DFT-HSE06 gives Zn substituting for In in wolframite-type InVO4 (P2/c) (1 in 4) a calculated largest gap near EF of 2.345 eV, a calculated E_LUMO − E_HOMO of 0.136 eV, a total magnetic moment per cell of 1 μB and a maximum atom-resolved spin moment of 0.169 μB. DFT-HSE06 gives YSc4AlN6 (Pm) a calculated largest gap near EF of 1.209 eV and a calculated E_LUMO − E_HOMO of 1.209 eV. DFT-r2SCAN predicts that a neutral Se-on-Te antisite in Pb4Se3Te (I4/mmm) (32-atom cell) has an average outward displacement of the defect's nearest neighbors of -0.076 angstrom and a maximum host-atom displacement of 0.076 angstrom. BEEF-vdW predicts that a neutral Sb vacancy defect (Vac(Sb)) (site 1 of 3) in trigonal InAl₅P₃Sb₃ (P3m1) (48-atom host supercell, chemical potentials taken from the elemental phases) (remark: doubtful) has a ΔEf of 0.8 eV. DFT-PBEsol predicts that a neutral O vacancy (next to 1 Fe and 1 Ti) in Sr3TiFe2O9 (P-3m1) (45-atom cell) has a DOS near EF (about ±0.4 eV) of 0.258 states/eV per atom, a spin polarization near the Fermi level of -33.78 %, a total magnetic moment per cell of 20.01 μB and a maximum atom-resolved spin moment of 2.814 μB. vdW-DF-C09 gives a neutral In vacancy defect (Vac(In)) (site 1 of 3) in orthorhombic ordered In₀.₅Al₀.₅P₀.₅Sb₀.₅ (Pmm2) (24-atom supercell) a calculated E_LUMO − E_HOMO of 0.000 eV. r²SCAN+rVV10 gives a free-standing 2D crystal of trigonal FePd₂O₆ (P3̄1m) (1-layer) (remark: doubtful) a maximum atom-resolved spin moment of 3.430 μB. DFT-r2SCAN gives the (010) surface of monoclinic Sr₃Mg₂Al₄ (C2/m) (slab thickness = 9.6 Å) a DOS near EF (about ±0.2 eV) of 0.552 states/eV per atom.